CuYZn [Pnma, orthorhombic] by r²SCAN => (ρλ)_max (worst transport axis) 22.7 ×10⁻¹⁶ Ω m²
Cr2RuTa3 [P4/mmm, tetragonal] by r²SCAN => Ta-projected spin moment magnitude from a calculation with spin-orbit coupling 0.14 Bohr magnetons, Cr-projected spin moment magnitude from a calculation with spin-orbit coupling 0.67 Bohr magnetons, total m_s (with SOC) 0.78 μB per formula unit
wilhelmkleinite (As2Fe2H2O10Zn) by HSE06 => max. abs. magnetic moment per Fe atom (within atomic spheres) 4.01 Bohr magnetons, max. abs. magnetic moment per O atom (within atomic spheres) 0.11 Bohr magnetons
ScZn3P3 [P63/mmc] by r²SCAN => electron DOS effective mass 3.3 m_0, 300 K effective density of conduction-band states N_C 1.5e+20 cm^-3, energy separation between the two lowest conduction bands 0.00 eV, hole effective mass m_h* 0.39 m_0, density of states effective mass of holes 0.65 m_0, effective DOS N_v (T = 300 K) 1.3e+19 cm^-3